Computed values

the reaction H2* → 2 H* on Ir(111) precovered with 2.5 Me-amd per nm², 1.61 nm² cell, Me-amd: N,N'-dimethylacetamidinate; rev-vdW-DF2 (remark: this method missed its lab check on clean surfaces' barriers; the saddle is mainly another motion than the bond's breaking); reaction barrier measured from the adsorbed reactant 0.23 eV; reverse activation barrier from the separately adsorbed products 1.11 eV; energy of the activated complex relative to the reactant in the gas phase 0.13 eV
AsH3 adsorbed on Cl-terminated Si(111), with one Cl on each top Si atom, molecular adsorbate, areal density 0.87 nm⁻²; r2SCAN+rVV10 (remark: not checked against measurements); adsorption energy, negative when adsorption is favourable -0.15 eV
ordered Hf0.5Zr0.5O2 (space group Pc, #7), complex of hafnium-site lanthanum and hafnium-site gallium, polar orthorhombic phase, Hf and Zr in alternate (001) planes, charge -1, spin 1/2, about C1 symmetry, nucleus: Zr with 7 O at 2.05 to 2.24 Å, 2.24 Å from the atom with the most spin; PBEsol on HSE06 geometries (remark: this charge is never the stable one; the isotropic part is numerically unsure by about 3 MHz; the isotropic part lacks core polarization); ⁹¹Zr isotropic hyperfine coupling constant 10.2 MHz
Cl at the Σ9 symmetric tilt boundary with GB plane (114) and tilt axis [1-10] in bcc W, areal solute density 1/0.85 nm⁻²; RPBE (remark: only its sign in r2SCAN was checked against measurements); free-surface minus interface segregation energy per solute atom (Rice-Wang, negative = embrittling), with the most stable site on either fracture surface -4.69 eV
single Ni adatom on Ni(111) with the in-plane lattice compressed by 3% in both directions; r2SCAN+rVV10 (remark: not checked against measurements); lowest hopping diffusion barrier 0.098 eV
an interstitial O2 molecule in amorphous Ga-Zn oxide (Ga:Zn = 1:2), at a site beside a void where it rests at charge 0 as a triplet O2 molecule, with O bonded to no metal, and O bonded to Zn at 2.49 Å, Fermi level at the conduction band minimum, against O2 gas; r2SCAN (remark: a learned potential made the glass; not checked against measurements, and a related check on crystals missed; without dispersion; one site in one model); defect formation energy, q = 0 0.12 eV; defect formation energy, q = -1 -0.36 eV; defect formation energy, q = -2 -0.75 eV
amorphous 1:1:4 indium-gallium-zinc oxide, O atom (neighbours Ga at 1.89 Å (which has 4 O), Zn at 1.97 Å (4 O), Zn at 2.06 Å (4 O), Zn at 2.08 Å (3 O); 2.61 Å from the defect) at an O vacancy holding one H (charge -1; as H on metal; the missing O was bonded to 2 Ga and 2 Zn; nearest metals Zn at 1.3 Å, Ga at 1.9 Å, Ga at 2.4 Å, Zn at 2.5 Å and Zn at 2.9 Å); r2SCAN ΔSCF (remark: not checked against measurements; a learned potential made the glass; metals trap two of the electrons, and in HSE06 such forms are almost never as stable as charge +1; without the cell's charged background, about 0.2 eV higher per unit of positive charge); O 1s core-level shift (CLS) from the mean O binding energy in the pristine film 0.67 eV
bare, unpassivated NiSi(010) (space group No. 62, Pnma setting, b shortest), N atom (bonded to 2 C and Hf, and to Si of the surface) of intact adsorbed HfCp(NMe2)3, coverage = 0.44/nm2; r2SCAN ΔSCF on r2SCAN+rVV10 geometries (remark: its lab check passed, but had no case like this; the thin slab distorts; the surface is metastable, as it has a lower form); N 1s core-level binding energy relative to E_F (calibrated against one experimental peak) 399.59 eV
aqueous conversion of [Mg(C6H5O7)(OH)(H2O)2]²⁻ (octahedral, singlet, ligand bound by 1 alcohol OH and 2 carboxyl O, protonated at coordinated alcohol O) to [Mg(C6H5O7)(OH)(H2O)3]²⁻ (octahedral, singlet, ligand bound by 1 alcohol OH and 1 carboxyl O, protonated at coordinated alcohol O), balanced by liquid water; ligand, in any protonation state: citrate; ωB97M-V/SMD//B3LYP-D4 with no outer waters (remark: not checked against measurements); ΔG°(25 °C) 25.9 kJ mol⁻¹
bare (111)-oriented silver surface, ordered monolayer of the phosphonic acid C8H19O3P (R-PO(OH)2 → RPO3* + H2, R = octyl), coverage 3.97 molecules nm⁻², 2 per surface cell; r2SCAN+rVV10 on rev-vdW-DF2 geometries (remark: not checked against measurements); energy of reaction per attached molecule starting from the unfunctionalised substrate and the gas (negative if downhill) -0.62 eV; WF of the uncoated surface 4.55 eV
gaseous SbF2, name: antimony difluoride; binary-encounter-Bethe (BEB) theory on G0W0 levels//ωB97X-D3(BJ) (remark: not checked against measurements); Maxwellian-averaged ionization rate coefficient at an electron temperature of 2 eV 1.8e-16 m³/s; Maxwellian-averaged ionization rate coefficient at an electron temperature of 3 eV 1.2e-15 m³/s; Maxwellian-averaged ionization rate coefficient at an electron temperature of 5 eV 7.6e-15 m³/s; Maxwellian-averaged ionization rate coefficient at an electron temperature of 10 eV 4e-14 m³/s
the reaction MoOCl4* + Al* → MoOCl3* + AlCl* on Mo(321) precovered with 5.4 Al per nm², 1.11 nm² cell; harmonic transition-state theory on r2SCAN+rVV10//rev-vdW-DF2 (remark: the same calculation in rev-vdW-DF2 missed its lab check on clean surfaces' barriers; an adsorbed state may be short-lived; it may split as it lands; only an estimate, as no saddle converged; may be too fast, as any rise to the separated fragments isn't counted); log10(k_f/s⁻¹) at 200 °C, per site at unit coverages 8.3; log10(k_f/s⁻¹) at 300 °C, per site at unit coverages 9.1; log10(k_f/s⁻¹) at 400 °C, per site at unit coverages 9.6
Pt diffusion along the Cu(111)/β-Si3N4(0001) coincidence interface, 9:1 coincidence cell, rotation angle 0°, Si3N4 strained by -0.3% and -0.3%; PBEsol (remark: the same calculation in r2SCAN missed its lab check; an idealized interface); segregation energy relative to the most stable site in bulk Cu (negative = favourable) -0.15 eV
wurtzite aluminum nitride, complex of aluminum-site scandium and nitrogen-site oxygen, most favourable atomic arrangement for each defect charge; DD-r2SCAN (remark: not checked against measurements); minimum principal component of the elastic dipole tensor for q = 0 (positive = expansive) 7.9 eV; intermediate eigenvalue of the elastic dipole tensor in charge state 0 (positive for lattice expansion) 10.8 eV; elastic dipole tensor, max. principal value (q = 0, > 0 for expansion) 12.6 eV
Si vacancy with added 2 H near the interface of SiO2 on the polar faces of 4H-SiC, in the 4H-SiC, 0.7 Å away from interface 1 with SiO2, Si face (0001); TASK (remark: one site in one model; one charge is only metastable; the passivant doesn't stay bonded at the defect; the defect moves or rebonds away from this site; includes a wider rearrangement of the stack; its depth differs with its charge; the same calculation in HSE06 missed its lab check); defect level (+4/+3) above E_V of 4H-SiC -0.06 eV
gas-phase dissociative ionization e⁻ + Sc(OH)(OEt)2 → Sc(OEt)2 + OH⁺ + 2 e⁻; ωB97M-V//ωB97X-D3(BJ) (remark: not checked against measurements); thermochemical threshold at 0 K 18.37 eV
hexagonal silicon carbide (space group P63mc, #186), indium replacing silicon at the carbon-core 90° Shockley partial basal dislocation, 4H polytype, Burgers vector 1/3⟨1-100⟩, line along ⟨11-20⟩, glide plane (0001), core structure: glide set, with the single-period reconstruction, one defect per 12.3 Å of line; dielectric-dependent r2SCAN hybrid on r2SCAN geometries (remark: the same calculation in r2SCAN missed its lab check in Si); binding energy to the dislocation in charge state -1 (positive = attractive) 1.15 eV
reaction of SiHCl2OH with H2O to form SiCl2(OH)2 and H2 in the gas phase; PBE0-D3(BJ)//ωB97X-D3(BJ); reaction enthalpy ΔH_r (298 K) -92.9 kJ mol⁻¹
B1-MgO/B1-ZnO (111) superlattice, cation planes per layer: 2/1, stress: 0, space group: P-3m1, axes: pseudocubic, a ≤ b ≤ c; PBEsol (remark: the same calculation in PBEsol on the r2SCAN+rVV10 structure missed its lab check); high-frequency dielectric constant along a 3.73; ion-clamped dielectric constant along b 3.73; c-axis electronic dielectric constant 3.73
SiF/Rh(100), simulation cell of 1.16 nm² in the surface plane; rev-vdW-DF2; work function at a coverage of 0.9 per nm² 5.65 eV; adsorbate Bader charge, averaged over the adlayer, at 0.9 adsorbates/nm² 0.61 e; work function at a coverage of 5.2 per nm² 6.48 eV; adsorbate Bader charge, averaged over the adlayer, at 5.2 adsorbates/nm² 0.68 e; work function at a coverage of 7.7 per nm² 6.71 eV; adsorbate Bader charge, averaged over the adlayer, at 7.7 adsorbates/nm² 0.74 e
amorphous In2O3, reaction In-O + HBr → In-Br + H-O of one molecule with one In-O bond, at one 2.07 Å bond picked for a low transition state and for a low product, with the attacked In bonded to 5 O, and the leaving O to 3 In at angles of 93° and 115° to the bond, in the product; r2SCAN+rVV10 (remark: a learned potential made the glass; other bonds change too; the molecule splits at another bond first; the attacked bond doesn't fully break); distance between the attacked In and the leaving O 2.16 angstrom; d(In–Br) between the attacked atom and the Br from the molecule 2.69 angstrom; separation between the incoming molecule's Br and the transferred H 3.37 angstrom; distance between the leaving O and the transferred H 1.14 angstrom
the aqueous oxidation of the Ge-Si bond of Ge(SiH3)3-SiH3 (a cluster model of SiGe) by HO2⁻, 3 further explicit waters, etchant at 1 mol/L, multistep oxidation; B3LYP-D4/C-PCM (remark: this method missed its lab check; a lower path may exist; ωB97M-V's barriers for Ge and SiGe are far above those from measured etch rates); ΔG(lower → upper point) at T = 25 °C using the barrier-determining pair from ωB97M-V 21.4 kJ mol⁻¹
added Al atom in a-HfAl2O5, q = +3 e, averaged over the simulation cells; r2SCAN (remark: a learned potential made the glass; a saddle is unconfirmed); Bader atomic charge of Al at the TS of the hop 2.57 e; total spin magnetic moment at the top of the migration barrier 0.0 Bohr magnetons; distance from Al to its nearest atom at the transition state of migration 1.74 angstrom; saddle-point strain energy of the amorphous network during migration 7.45 eV
V_Ga near the Al2SiO5/(0001)-oriented GaN interface, 6.1 Å into GaN from interface 1, Ga-polarity (0001) face of GaN touching Al2SiO5, 4 bonds to N; HISS (remark: one site in one model; a metastable level in HSE06; a broken-symmetry spin state; the same calculation in HSE06 missed its lab check); ε(+1/0) − E_VBM, GaN 1.21 eV
the gas-phase protolysis AlCl2F + HF → AlClF2 + HCl; transition-state theory with Eckart tunneling on r2SCAN-D4//ωB97X-D3(BJ) (remark: the same calculation in ωB97M-V missed its lab check on rates; in ωB97M-V at 300 °C it's limited by collisions, so only an upper bound; overstated, as the saddle lies below the reactants); log10(k_∞/cm³ molecule⁻¹ s⁻¹) at 100 °C -9.3; log10(k_∞/cm³ molecule⁻¹ s⁻¹) at 200 °C -9.2; log10(k_∞/cm³ molecule⁻¹ s⁻¹) at 300 °C -9.2; log10(k_∞/cm³ molecule⁻¹ s⁻¹) at 400 °C -9.2
CHCHCHCHCCH(ads) → CHCCHCHCHC(ads) + H(ads) on the Cu(111) surface; RPBE//rev-vdW-DF2 (remark: not checked against measurements); reaction energy with each species adsorbed separately -0.30 eV
sapphire (alumina), complex of a missing aluminum atom and aluminum-site hafnium, charge -3, spin 1/2, about C1 symmetry, nucleus: Al with 6 O at 1.83 to 1.99 Å, 2.92 Å from the atom with the most spin; r2SCAN on HSE06 geometries (remark: the isotropic part lacks core polarization); isotropic ²⁷Al HFCC 20.1 MHz; ²⁷Al dipolar hyperfine coupling b (A_∥ = a_iso + 2b) 0.48 MHz
HF-mediated Ge-H bond rupture of GeH3-H with H3O⁺, in water, with 3 extra waters treated explicitly, 1 mol L⁻¹ preassembled etchant, direct pathway involving no adduct; LC-ωPBE-D3(BJ)/SMD//B3LYP-D4 (remark: this method missed its lab check; ωB97M-V's barriers for Ge and SiGe are far above those from measured etch rates); Gibbs free energy barrier at 25 °C (largest rise from the reactants or any preceding minimum) 137.6 kJ mol⁻¹; log10 of the Eyring rate constant per bond (s⁻¹) at 25 °C and 1 M preassociated etchant -11.3
V_O with added N near the a-ZrO2/a-SiO2 interface, 1.2 Å into the a-ZrO2 from interface 1; HSE06 (remark: one site in one model; shallow levels aren't counted; the defect moves or rebonds away from this site; includes a wider rearrangement of the stack; a more oxidized form may be more stable); thermodynamically stable charge state with E_F at the valence band maximum of amorphous ZrO2 5 e; equilibrium charge state at E_F = E_C in a-ZrO2 -1 e
amorphous SiO2 surface with OH at an areal density of 4.1 nm⁻², F atom (in a molecule with no bond to the surface; bonded to Cl; accepting an H bond from O; one of 2 alike) of intact adsorbed ClF3, coverage = 0.69/nm2; HSE06 ΔSCF on r2SCAN+rVV10 geometries (remark: not checked against measurements; one small patch, and a learned potential made the glass; the surface is metastable, as it has a lower form); F 1s chemical shift referenced to F bonded to Cl in gas-phase ClF3 (F–Cl 1.71 Å) -1.36 eV
wurtzite Al0.75Sc0.25N with Zr on 6.25% of the cation sites and compensating vacancies on 2.08% of the cation sites, (0001) film at +2% biaxial strain, one quasi-random Al32Sc12Zr3N48 cell, uniform polarization reversal through the layered hexagonal structure; r2SCAN+rVV10; average anion displacement relative to the cations 0.817 angstrom; Z* of an anion averaged over its travel -3.09 e
the reaction Ru(EtCp)(dmpd)(g) + 10 O3(g) → Ru(s) + 14 CO2(g) + 8 H2(g) + 2 H2O(g), dmpd: 2,4-dimethylpentadienyl; CCSD(T) with measured sublimation enthalpies; enthalpy of reaction at 298 K -78.53 eV